Simulation summary

Calculations on V_O defect in the interface region of a-Al2O3 on a-InGaZnO4 (0.7 Å deep in a-InGaZnO4, measured from interface 2) with DFT (r2SCAN) (remark: one site in one model; one charge is only metastable; the glass itself may hold the carrier; a lower structure may be missing; the same calculation in HSE06 missed its lab check) yield a transition level above valence band of amorphous InGaZnO4 (+2/0) of 2.09 eV.
Calculations on CCHCCCH(C)O on Ru(10-15) with RPBE//rev-vdW-DF2 (remark: the same calculation in rev-vdW-DF2 missed its lab check) yield a formation energy (against CH4(g), H2O(g) and H2(g)) of 9.43 eV.
Calculations on a free-standing (-101) slab of monoclinic (P21/c) ZrO2 with 8 cation layers (in-plane lattice constants optimized, areas taken before relaxation, unpassivated) with r²SCAN+rVV10 (remark: not checked against measurements) yield an effective coordination number in cation layer 1 (counted from the surface, mean of both faces) of 4.8, an effective coordination number in cation layer 2 (counted from the surface, mean of both faces) of 6.8, an effective coordination number in cation layer 3 (counted from the surface, mean of both faces) of 6.8 and an effective coordination number in cation layer 4 (counted from the surface, mean of both faces) of 6.8.
With LAK on r²SCAN geometries, we obtain for an O atom (bonded to 4 In; 3.21 Å from the defect) at an O vacancy (charge +2; the missing O was bonded to 2 In, 1 Ga and 1 Zn; nearest metals Zn at 2.1 Å, In at 2.4 Å, Ga at 2.5 Å, In at 2.7 Å and Zn at 3.3 Å) in In-Ga-Zn oxide (amorphous, 3:1:1 metal atomic ratio) (remark: such values missed their lab check; a learned potential made the glass; includes a lasting rearrangement of the glass; the sign means little, as η is near 1) a quadrupole coupling C_Q of ¹⁷O of 2.06 MHz.
With DFT (PBEsol), we obtain for Al2NiLu (Cmcm, #63) (at the r2SCAN equilibrium geometry, lattice constants ordered a < c < b) a product ρλ of resistivity and mean free path (constant mean free path, along a) of 11.6 ×10⁻¹⁶ Ω m², a product ρλ of resistivity and mean free path (constant mean free path, along b) of 18.3 ×10⁻¹⁶ Ω m², a product ρλ of resistivity and mean free path (constant mean free path, along c) of 24.9 ×10⁻¹⁶ Ω m² and a product ρλ of resistivity and mean free path (constant mean free path, from the conductivity's mean over directions) of 16.6 ×10⁻¹⁶ Ω m².
Calculations on the etch step (*O)3Si(CH3) + HCl(g) → (*O)3SiCl + CH4(g) (HCl replacing CH3) on α-cristobalite SiO2(101) with 4.9 Si-CH3 per nm² (1.63 nm² cell) with rev-vdW-DF2//r²SCAN+rVV10 (remark: r2SCAN+rVV10 missed its lab check on barriers) yield an activation barrier (from the adsorbed state) of 1.93 eV, a transition-state energy (relative to the separated reactants) of 1.61 eV, a reverse barrier (from the adsorbed products) of 2.72 eV and an overall barrier (largest rise from any state to a later one, desorption included) of 1.93 eV.
With r²SCAN+rVV10 on rescaled rev-vdW-DF2 geometries, we obtain for Co/Si-terminated CoSi2(110) with one Si atom 1.9 Å below the surface replaced by Cl (remark: the same calculation in rev-vdW-DF2 missed its lab check on pure metals) a substitution energy (Cl taken from gaseous HCl minus ½ H2, Si returned to solid Si) of 3.74 eV and a segregation energy (from the like site 3.8 Å deep, negative if this site is favored) of 0.21 eV.
Calculations on the reaction MoH2Cp2* → MoH2(Cp)* + (Cp)* on Mo(110) precovered with 4.6 NH per nm² (lateral cell area: 1.75 nm²) with r²SCAN+rVV10//rev-vdW-DF2 (remark: the same calculation in rev-vdW-DF2 missed its lab check on clean surfaces' barriers) yield an activation barrier from the adsorbed reactant of 0.30 eV and an energy of the transition state relative to the gas-phase reactant of -3.90 eV.
Calculations on AlB2-type CaGa2 (P6/mmm) (r2SCAN structure) with LAK + Boltzmann transport with a constant mean free path (remark: the same calculation in r2SCAN missed its lab check; the lattice has imaginary phonons at 295 K in one or more functionals) yield an apparent carrier density from the size of the mean Hall coefficient at 295 K of 2.21 ×10²² cm⁻³ and a Hall mobility at 295 K per nm of mean free path of 1.77 cm²/(V s).
With DFT (r2SCAN), we obtain for a Zn atom (neighbours O at 1.91, 1.96 and 2.00 Å; H at 1.64 Å; nearest metal Zn at 2.56 Å; 1.64 Å from the defect) at interstitial H (charge -1; as H on metal; nearest metals Zn at 1.6 Å, Zn at 1.8 Å, Ga at 2.8 Å, Ga at 3.0 Å and In at 3.1 Å) in InGaZnO4 quenched into the amorphous state at 3 K ps⁻¹ (remark: not checked against measurements; a learned potential made the glass; usually not the lowest form at this charge; without the cell's charged background, about 0.2 eV higher per unit of positive charge; with the core hole its sign may differ) an initial-state Zn 1s binding-energy shift (relative to its element's mean in the defect-free film) of 0.46 eV and an initial-state Zn 1s binding-energy shift (relative to the same atom without the defect) of 0.18 eV.
With PBEsol on r²SCAN geometries, we obtain for the GSF configuration at 50% of the 1/6[11-2] slip vector on (111) in a chemically disordered fcc Ag0.75Mg0.25 alloy (before any segregation) (remark: not checked against measurements) a generalized stacking fault energy of 95.5 mJ/m².
With HSE06-D3(BJ)//r²SCAN+rVV10, we obtain for the reaction H* + H* → H2(g) (recombinative desorption) at the two atoms of the upper terrace's last dimer (Ge-H and Ge-H) on H-terminated Si(001)-(2×1) stepped surface whose SB step edges are rebonded (lateral cell area of 4.73 nm²) (remark: r2SCAN+rVV10 missed its lab check on barriers) an activation barrier of 2.12 eV and a reverse barrier (from the adsorbed products) of 0.72 eV.
Calculations on SiH3CH2CHCH2* dissociation to SiH2CH2CHCH2* + H* on Ni-terminated δ-Ni2Si(100) (cell axes ordered b < a < c) with rev-vdW-DF2 (remark: this method missed its lab check; it probably has a faster way to split) yield an activation barrier from the adsorbed reactant of 0.02 eV and an energy of the transition state relative to the gas-phase reactant of -2.76 eV.
With RPBE//rev-vdW-DF2, we obtain for Al(C2H5)(CH3)* → Al(CH3)* + C2H5* on Al-terminated Al3Ti(110) (remark: no saddle, as the path falls straight to the products) an energy of the proposed path's top above the adsorbed reactant of 0.09 eV.
Calculations on gaseous AlCl(OH)⁺ (singlet, cation of: chloro(hydroxo)aluminium) with ωB97X-D3(BJ) yield a Hirshfeld charge on the Al atom of 1.08 e, a Hirshfeld charge on the Cl atom of 0.01 e and a Hirshfeld charge on the hydroxo ligand of -0.09 e.
With LAK on r²SCAN geometries, we obtain for an In atom (bonded to 6 O; 3.62 Å from the defect) at interstitial H (charge +1; as a hydroxyl; nearest metals In at 2.6 Å, In at 2.6 Å, In at 2.6 Å, In at 3.1 Å and In at 3.5 Å) in amorphous In2O3 (a-In2O3) (remark: such values missed their lab check, which had only other elements; a learned potential made the glass) a quadrupole coupling C_Q of ¹¹⁵In of -128 MHz.
With DFT (PBEsol), we obtain for Mg substituting for Al in alpha-aluminium oxide (R-3c, #167) (in the q = -1 charge state) an on-site force constant of Mg (softest direction) of 13.4 eV/Å², an on-site force constant of Mg (intermediate direction) of 17.2 eV/Å² and an on-site force constant of Mg (stiffest direction) of 17.2 eV/Å².
Calculations on one lithium atom on an unsupported 1H-phase WSe2 monolayer with one selenium vacancy on the upper side (at the transition state for crossing the sheet) with r²SCAN+rVV10 (remark: the path crosses beside the opening) yield a height above the sheet's mid-plane of -0.46 Å, a Bader charge of Li of 0.79 e, a Hirshfeld moment of Li of 0.03 μB, a net spin moment of 1 μB, a shortest Li-Se distance of 2.27 Å and a shortest Li-W distance of 2.29 Å.
Calculations on a pair made of H at an interstitial site and C substituting for O in β-gallia (q = +1, 3-coordinate O site, point group C1) with RPBE at r²SCAN's lattice yield a bond length H-O (at the defect, 80-site cell, one k-point) of 1.051 Å, a distance H···O (to the nearest acceptor that the defect's H faces, 80-site cell, one k-point) of 1.454 Å and a bond length C-O (at the defect, 80-site cell, one k-point) of 1.596 Å.
With hybrid DFT (HSE06), we obtain for Al on Zr's site in a stack of orthorhombic Hf0.5Zr0.5O2 between W(001) electrodes with 6.0 more O per nm² (o-phase Hf0.5Zr0.5O2, distance to outer electrode plane 8.1 Å (interface 1), site CN = 7 (O), 7.5×10¹³ cm⁻²) (remark: one site in one model) a charge state at the electrode's Fermi level of -1 e, a number of Bader electrons that the electrode gains from the defect of -0.37, a length of the Al atom's shortest bond, to O of 1.9 Å and a Bader charge of the Al atom of 2.59 e.
Calculations on one impact of a neutral 8 eV He atom on bare W(100) surface (normally incident, aimed 1.21 Å from one top-layer W atom and 1.58 Å from another, substrate temperature 0 K, depths relative to the highest substrate atom, negative above it) with r²SCAN molecular dynamics (remark: one trajectory, not a mean) yield a kinetic energy of the slab (at 0.7 fs) of 0.00 eV, a kinetic energy of the slab (at 4 fs) of 0.00 eV, a kinetic energy of the slab (at 7.4 fs) of 0.00 eV, a kinetic energy of the slab (at 10.9 fs) of 0.00 eV, a kinetic energy of the slab (at 16.1 fs) of 0.08 eV and a kinetic energy of the slab (at 20.4 fs) of 0.35 eV.
Calculations on gaseous MoOCl(OMe) (name: chloro(methoxo)oxomolybdenum) with B2GP-PLYP-D3(BJ)//ωB97X-D3(BJ) (remark: not checked against measurements) yield a vertical ionization energy of 8.33 eV, an adiabatic ionization energy of 7.96 eV, a vertical electron affinity of 1.31 eV, an adiabatic electron affinity of 1.47 eV and an anion vertical detachment energy of 1.61 eV.
With PBEsol + dilute-defect thermodynamics, we obtain for PdSi (palladium monosilicide) (Pnma, #62) (off-stoichiometric, +0.2 at.% Pd) (remark: the same calculation in r2SCAN missed its lab check on diffusion in compounds) an effective activation energy at 300 °C of diffusion by the Si vacancy, formation plus migration (along a) of 1.40 eV and an effective activation energy at 300 °C of diffusion by the Pd interstitial, formation plus migration (along a) of 2.82 eV.
With DFT (r2SCAN), we obtain for a regular O atom near the interface of amorphous HfO2 on amorphous InGa3Zn2O8 (0.9 Å into the amorphous HfO2 from interface 2, total charge +1, reaction: O-H → H on another O, sought towards the channel's middle) (remark: one path at one site in one model; not checked against measurements) a reverse barrier of 0.67 eV.